{"formula": "(010)-oriented CaBiO₃ surface", "sg": "P2₁/c", "case": "6.0 Å thick film", "xc": "TM", "remark": "doubtful: it includes the strain energy of another functional's geometry", "γ_surf [J m-2]": 0.92}
{"formula": "(100)-oriented In₆GaSn₂ surface", "sg": "C2/m", "case": "12.4 Å thick film", "xc": "optB88-vdW", "remark": "doubtful: it includes the strain energy of another functional's geometry", "γ_surf [J m-2]": 0.44}
{"formula": "(001)-oriented CoCrP₂ surface", "sg": "P2₁/m", "case": "11.6 Å thick film", "xc": "r²SCAN", "remark": "doubtful: the cells may be in different spin or electronic states, so their differences needn't come from the stated change", "γ_surf [J m-2]": 2.01}
{"formula": "(111)-oriented PdIn₂ surface", "sg": "Fm3̄m", "case": "11.0 Å thick film", "xc": "TM", "remark": "doubtful: it includes the strain energy of another functional's geometry", "γ_surf [J m-2]": 1.01}
{"formula": "Cu2InFeSe4", "sg": "I-42m", "case": "(100) surface, 8.5 Å film", "xc": "GGA-PBEsol", "γ_surf [J m-2]": 0.64}
{"formula": "(110)-oriented VCrRuGa surface", "sg": "F4̄3m", "case": "6.3 Å thick film", "xc": "SCAN+rVV10", "remark": "doubtful: it includes the strain energy of another functional's geometry", "γ_surf [J m-2]": 2.48}
{"formula": "(0001)-oriented Ca₄Pd₂Au surface", "sg": "R3̄m", "case": "8.1 Å thick film", "xc": "r²SCAN", "γ_surf [J m-2]": 0.54}
{"formula": "WTi3C4", "sg": "I4/mmm", "case": "(100) surface, 4.3 Å film", "xc": "HSE06", "remark": "doubtful: it includes the strain energy of another functional's geometry", "γ_surf [J m-2]": 1.87}
{"formula": "Cs2NiH4", "sg": "I4/mmm", "case": "(100) surface, 6.1 Å film", "xc": "MS0", "remark": "doubtful: it includes the strain energy of another functional's geometry", "γ_surf [J m-2]": 0.19}
{"formula": "(010)-oriented Au₃Ag₄ surface", "sg": "Immm", "case": "4.1 Å thick film", "xc": "MACE-MPA-0 (machine-learned potential)", "γ_surf [J m-2]": 0.83}
{"formula": "Pt3Cu", "sg": "R-3m", "case": "(10-10) surface, 6.3 Å film", "xc": "N12", "remark": "doubtful: it includes the strain energy of another functional's geometry", "γ_surf [J m-2]": 1.96}
{"formula": "(110)-oriented Y₃ScAg₂ surface", "sg": "P4/mmm", "case": "10.0 Å thick film", "xc": "HSE06", "remark": "doubtful: it includes the strain energy of another functional's geometry", "γ_surf [J m-2]": 0.98}